Simulation summary

Within r2SCAN meta-GGA, a Ga atom (with a share of the trapped electrons; neighbours O at 1.86, 1.89 and 1.95 Å; nearest metal Ga at 2.58 Å; 1.44 Å from the defect) at an O vacancy holding one H (charge -1; as H on metal; the missing O was bonded to 2 Ga and 1 Zn; nearest metals Ga at 1.4 Å, Ga at 1.4 Å, Zn at 1.9 Å, Ga at 3.8 Å and In at 3.8 Å) in amorphous InGaZnO4 of low density (5.24 g/cm³) (remark: a learned potential made the glass; metals trap two of the electrons, and in HSE06 such forms are almost never as stable as charge +1) is found to have a number of s electrons gained within the atom's sphere on introducing the defect of 0.11.